First-principles data

Within r²SCAN ΔSCF, O on S's site next to O on S's site in 2H-MoS2 in P63/mmc (2H polytype, at the measured lattice, charge 0, atom: Mo with 2 O at 2.06 Å and 4 S at 2.40 Å, 2.1 Å from the defect) (remark: such values missed their lab check, which had only other elements) is found to have a Mo 3d XPS chemical shift relative to the defect-free host of 0.47 eV, an initial-state term of ΔEB(Mo 3d) (defective minus perfect crystal) of 0.47 eV and a core-hole screening component of the molybdenum 3d XPS chemical shift vs. the defect-free crystal of 0.00 eV.